Calculated properties

Si<sub>3</sub>H<sub>8</sub>* → SiH<sub>3</sub>SiH<sub>2</sub>* + SiH<sub>3</sub>* step on the Ni/Si-terminated NiSi(010) slab (bulk axes ordered b < a < c) | harmonic transition-state theory on r2SCAN+rVV10//rev-vdW-DF2 (remark: the same calculation in rev-vdW-DF2 missed its lab check on barriers; an adsorbate has partly split; a pose with a barely broken bond is lower) | log10 of the backward rate constant in s⁻¹ (300 °C, per site at unit coverages) 0.3